Simulation summary

Within GGA-PBEsol, Mg₂Hg₂Zn₃S₇ (Cm, #8) is found to have an energy of formation of -0.79 eV per atom.
Within GGA-PBEsol, K₂UF₆ (P6̄2m, #189) is found to have a lattice constant a of 6.545 Å, a lattice constant c of 3.683 Å, a density of 5.228 g/cm³ and a mean distance to the nearest neighbour of 2.367 Å. Experiment gives K2UF6 (P-62m) a = 6.54 Å (β1-Na2ThF6 type) and a density of 5.123 g/cm³ (β1, single crystal, calculated from X-ray cell, X-ray diffraction).
La2Ir3CuGa4 (P-4m2) (+2% biaxial strain in the (110) plane) was studied in GGA-PBEsol, where its calculated band gap equals 0.00 eV.
BaSr₃O₈ (Pmm2, #25) was studied in TASK, where its onset of strong absorption (10 per μm) equals 7.350 eV, its reflectance at 589 nm equals 5.278 %, its refractive index at 589 nm equals 1.597, its extinction coefficient at 589 nm equals 0.000, its refractive index at 193 nm equals 1.740 and its extinction coefficient at 193 nm equals 0.007.
Within r2SCAN meta-GGA, La₄PtSe₃ (Cmmm, #65) (-0.5% uniaxial strain along [010]) is found to have a volume of 28.6 Å³ per atom.
Within PET-MAD-S 1.6 (machine-learned potential), Y₆Ag₄AlGa (C2/m, #12) (+2.4% biaxial strain in the (010) plane) is found to have an energy relative to the unstrained cell of 9.751 meV/atom and a mean in-plane stress, positive in tension of 2.664 GPa.
Within GGA-PBEsol, IrWO₄ (I4₁md, #109) (-0.8% uniaxial strain along [100]) is found to have a calculated band gap of 0.00 eV.
Within GGA-PBEsol, Sr₂LuBiO₆ (C2/m, #12) (remark: doubtful) is found to have a hole mass (harmonic mean over directions) of 1.316 m_e.